At the DFT-r2SCAN level, Ba2MgSi2O7 (P-421m) shows a ρ_calc of 4.24 g/cm^3, an energy relative to competing phases of -18 meV per atom and a cohesive energy of 6.14 eV per atom. Measurements on Ba2MgSi2O7 (phase not stated) find a density of 4.26 g/cm³ (Eu-doped).